First-principles data

Formula	Symmetry	Functional	Energy above hull [meV/atom]	Density [g/cm³]	Formation energy with spin-orbit coupling [eV/atom]
Sb3TeAt7	P3m1	r²SCAN+rVV10	5	7.11	-0.153